DFT results

| Crystal | Symmetry | System | Functional | Remark | γ_surf [J/m^2] | observed |
|---|---|---|---|---|---|---|
| B2 GaCo | - | (1 1 0) surface, thickness t = 16.3 Å | MS2 | doubtful: it includes the strain energy of another functional's geometry | 1.8 | - |
| β-MnB | - | (0 0 1) surface, thickness t = 4.1 Å | PET-OMat-S (machine-learned potential) | - | 3.1 | - |
| ZrMoN2 | P-6m2, No. 187 | (11-20) surface, thickness t = 8.8 Å | DFT (LDA) | doubtful: it includes the strain energy of another functional's geometry | 2.5 | - |
| TiW | Cmmm, No. 65 | (0 1 0) surface, thickness t = 4.5 Å | EAM (force field) | - | 1.9 | - |
| YScO3 | P21/m, No. 11 | (0 1 0) surface, thickness t = 7.5 Å | WC | doubtful: it includes the strain energy of another functional's geometry | 1.2 | - |
| wurtzite CdSe | P63mc | (10-10) surface, 14.8 Å film | MACE-MPA-0 (machine-learned potential) | - | 0.2 | - |
| Pb5S4Te | R-3m | (11-20) surface, 6.5 Å film | DFT-PBE | - | 0.5 | - |
| Ta2O5 | Pmmn | (010) surface, 13.0 Å film | DFT-r2SCAN | - | 0.8 | - |
| GaAlSe3 | Cc, No. 9 | (0 1 0) surface, thickness t = 13.7 Å | DFT-PBE | - | 0.3 | - |
| NiAgIn | P3m1 | (11-20) surface, 6.6 Å film | MACE-MPA-0 (machine-learned potential) | - | 0.8 | - |
| AuAl | P21/m, No. 11 | (0 1 0) surface, thickness t = 5.2 Å | DFT-PBE | - | 0.9 | - |
| CrB-type HfNi | - | (0 0 1) surface, thickness t = 8.0 Å | SevenNet-l3i5 (machine-learned potential) | - | 1.5 | - |
| ordered Ta0.5Nb0.5As0.5P0.5 | Imm2, No. 44 | (0 1 0) surface, thickness t = 8.5 Å | DFT-PBE | doubtful: it includes the strain energy of another functional's geometry | 2.5 | - |
| ordered Ta0.5Nb0.5 | Cmmm, No. 65 | (0 1 0) surface, thickness t = 13.9 Å | WC | doubtful: it includes the strain energy of another functional's geometry | 2.4 | - |
| CoAg | P-6m2, No. 187 | (11-20) surface, thickness t = 8.0 Å | DFT-PBEsol | - | 1.2 | - |
| Cu2TlSe2 | I4/mmm | (100) surface, 7.6 Å film | DFT-PBE | doubtful: it includes the strain energy of another functional's geometry | 0.4 | - |
| B1 CdO | - | (0 0 1) surface, thickness t = 11.8 Å | MACE-MPA-0 (machine-learned potential) | - | 0.5 | CdO (Fm-3m): mean surface energy 0.5 J/m² (rough surface enthalpy from heat of dissolution of powder, heat of solution calorimetry) |
| La2ScAlO6 | R-3, No. 148 | (11-20) surface, thickness t = 5.6 Å | DFT-PBE | doubtful: it includes the strain energy of another functional's geometry | 1.1 | - |
| BaN2 | C2/c, No. 15 | (0 1 0) surface, thickness t = 8.7 Å | DFT-PBEsol | - | 0.7 | - |
| ordered GeS0.2Se0.4Te0.4 | Cm, No. 8 | (0 1 0) surface, thickness t = 6.0 Å | DFT (LDA) | doubtful: it includes the strain energy of another functional's geometry | 0.5 | - |
| LiAg2 | P-3m1, No. 164 | (0001) surface, thickness t = 6.8 Å | PET-OMat-S (machine-learned potential) | - | 0.5 | - |
| BaPbSn2S4 | C2/m | (010) surface, 4.2 Å film | DFT-PBEsol | - | 0.2 | - |
| NiAs-type PdTe | - | (11-20) surface, thickness t = 4.2 Å | MACE-MPA-0 (machine-learned potential) | - | 0.3 | - |
| Zr2CN | P4/mmm, No. 123 | (1 1 0) surface, thickness t = 4.7 Å | DFT-PBE | - | 1.6 | - |
| ordered NiGe0.5Si0.5 | Pmm2, No. 25 | (1 1 0) surface, thickness t = 9.1 Å | DFT-PBEsol | doubtful: it includes the strain energy of another functional's geometry | 1.1 | - |
| ordered Hg0.5Zn0.5Se | P3m1, No. 156 | (11-20) surface, thickness t = 8.3 Å | SevenNet-l3i5 (machine-learned potential) | - | 0.1 | - |
| ordered Zr0.5Ti0.5GeSi | C2, No. 5 | (1 0 0) surface, thickness t = 6.6 Å | rSCAN | doubtful: it includes the strain energy of another functional's geometry | 1.6 | - |
| tetragonal WSi2 | - | (1 1 0) surface, thickness t = 6.9 Å | PET-OMAD-S (machine-learned potential) | - | 2.3 | - |
| lautite (CuAsS) | - | (1 0 0) surface, thickness t = 11.3 Å | BLYP | doubtful: it includes the strain energy of another functional's geometry | 0.2 | - |
| BaThTe4 | C2/m | (110) surface, 5.7 Å film | DFT-PBEsol | - | 0.5 | - |
| ordered Ga0.6Al0.4P | Cm, No. 8 | (0 1 0) surface, thickness t = 3.8 Å | PET-OMat-S (machine-learned potential) | - | 0.6 | - |
| Ta2NbP3 | Amm2, No. 38 | (0 1 0) surface, thickness t = 9.9 Å | DFT-r2SCAN | doubtful: it includes the strain energy of another functional's geometry | 2.6 | - |